Simulation summary

| Crystal | Symmetry | System | Functional | Remark | Result |
|---|---|---|---|---|---|
| 4H-SiC | - | nearest-neighbor Sc_Si–O_C pair, 4H polytype, charge 0, spin 1/2, on the hexagonal site of C and the quasi-cubic site of Si, about C1 symmetry, nucleus: Sc with 1 O at 2.05 Å and 3 C at 2.11 to 2.15 Å, part of the defect, 3.05 Å from the atom with the most spin | r2SCAN on HSE06 geometries | not checked against measurements | nuclear quadrupole coupling constant of ⁴⁵Sc 14.5 MHz |
| HfZrO₄ | Pc, no. 7 | nearest-neighbor W_Hf–Sc_Hf pair, polar orthorhombic phase, Hf and Zr in alternate (001) planes, charge 0, spin 1/2, about C1 symmetry, nucleus: Sc with 7 O at 2.06 to 2.49 Å, part of the defect, 3.57 Å from the atom with the most spin | HSE | not checked against measurements | nuclear quadrupole coupling constant of ⁴⁵Sc -15.4 MHz; nuclear quadrupole coupling asymmetry η 0.69 |
| wurtzite GaN | - | nearest-neighbor Zn_Ga–Sc_Ga pair, charge 0, spin 1/2, about Cs symmetry, nucleus: Sc with 4 N at 2.06 Å, part of the defect, 5.05 Å from the atom with the most spin | r2SCAN on HSE06 geometries | not checked against measurements | nuclear quadrupole coupling constant of ⁴⁵Sc -5.06 MHz |
| sinoite (Si₂N₂O) | - | Sc_Si, charge +1, spin 1, about C1 symmetry, nucleus: Sc with 1 O at 1.85 Å and 4 N at 1.97 to 2.87 Å, part of the defect, 2.17 Å from the atom with the most spin | r2SCAN on HSE06 geometries | not checked against measurements; the sign means little, as η is near 1 | nuclear quadrupole coupling constant of ⁴⁵Sc 51.0 MHz |